CsNbB2O6 (Pmn21) by r²SCAN+rVV10 → ΔEf -2.75 eV atom⁻¹
Ru: the Ru(0001) surface with 3 C and 1 O added, structure 2056e9 by PBEsol → E − E_start 0.52 eV